{"compound": "Ag2Al2S2TeSe", "space_group": "P1", "system": "P1 site ordering, fraction of unlike pairs = 50%", "method": "LDA", "remark": "doubtful: it includes the strain energy of another functional's geometry", "energy measured from that of the P1 ordering with an unlike-pair fraction of 67% [meV/atom]": 147.9}